Simulation summary

zirconium titanium nitride ZrTiN$_2$ in P4mm, Sn atom occupying a Ti lattice site (site 2 of 4), 25% Sn-doped
functional: DFT (r2SCAN)
DOS within ~0.4 eV of E$_F$: 0.377 states/eV per atom

FePd$_3$ intermetallic in P6$_3$/mmc
functional: DFT (PBEsol)
DOS within ~0.4 eV of E$_F$: 0.876 states/eV per atom
spin polarization near E$_F$: -41.95 %
maximum spin magnetic moment on a single atom: 3.287 μB
experimental value: FePd3 (Pm-3m): ordered moment = 3 μB (for Fe, atomically ordered, neutron diffraction)

CaMg$_3$Zn$_8$ intermetallic in Cm, neutral Zn vacancy (site 3 of 4), 36-site supercell
functional: DFT (r2SCAN)
DOS within ~0.4 eV of E$_F$: 0.291 states/eV per atom

ruthenium nickel aluminum silicide Ru$_2$Ni$_3$Al$_2$Si$_3$ in Amm2
functional: hybrid DFT (HSE06)
DOS within ~0.4 eV of E$_F$: 0.198 states/eV per atom

Ta$_4$AlC$_3$ MAX phase, Au atom occupying an Al lattice site, 25% Au-doped
functional: DFT (PBEsol)
DOS within ~0.4 eV of E$_F$: 0.314 states/eV per atom

scandium molybdenum nitride Sc$_7$MoN$_8$ in P4/mmm, well-separated dopants
functional: DFT (LDA)
DOS within ~0.4 eV of E$_F$: 0.204 states/eV per atom

Pd3CuZn2 in P4/mmm
functional: DFT (PBEsol)
DOS within ~0.4 eV of E$_F$: 0.281 states/eV per atom

YPd$_8$Ga$_4$ intermetallic in C2/m, neutral Pd vacancy (14-fold site), 26-site supercell
functional: DFT (r2SCAN)
DOS within ~0.4 eV of E$_F$: 0.397 states/eV per atom

Pd$_{15}$AgSn$_4$ intermetallic in P4/mmm
functional: r²SCAN+SOC
DOS within ~0.4 eV of E$_F$: 0.595 states/eV per atom

Hf$_6$PdIn$_2$ intermetallic in P-62m
functional: hybrid DFT (HSE06)
DOS within ~0.4 eV of E$_F$: 0.650 states/eV per atom

Y$_2$PtZn$_3$ intermetallic in Pmm2, Cd atom occupying a Zn lattice site (next to 2 Pt and 1 Zn), 1 of 24 replaced
functional: HSEsol
DOS within ~0.4 eV of E$_F$: 0.517 states/eV per atom

CaPtGa intermetallic in P-6m2
functional: r²SCAN+SOC
DOS within ~0.4 eV of E$_F$: 0.525 states/eV per atom

La$_3$IrIn$_3$Sn$_2$ intermetallic in P31m, neutral La vacancy, 27-site supercell
functional: r²SCAN+SOC
DOS within ~0.4 eV of E$_F$: 0.357 states/eV per atom

Ni$_8$Zr$_5$Ti$_3$ intermetallic in I4/mmm
functional: BEEF-vdW
remark: doubtful: the cells may be in different spin or electronic states, so their differences needn't come from the stated change
DOS within ~0.4 eV of E$_F$: 1.172 states/eV per atom

Ti$_3$Pd$_5$ intermetallic in P4/mmm
functional: DFT (r2SCAN)
DOS within ~0.4 eV of E$_F$: 0.695 states/eV per atom

Mg$_8$Pd$_2$Sn$_3$ intermetallic in Cmmm, neutral Mg vacancy (9-fold site), 26-site supercell
functional: hybrid DFT (HSE06)
DOS within ~0.4 eV of E$_F$: 0.299 states/eV per atom